{"formula": "Sr4Pd3In", "sg": "Pmm2", "xc": "DFT (r2SCAN)", "R at λ = 450 nm [%]": 41, "R at λ = 550 nm [%]": 52, "R at λ = 633 nm [%]": 54, "R at λ = 650 nm [%]": 53}